Computed values

DFT (PBEsol) predicts that Bi4SnCd3Cu4 (No. 215) has an energy of formation of 0.08 eV/atom.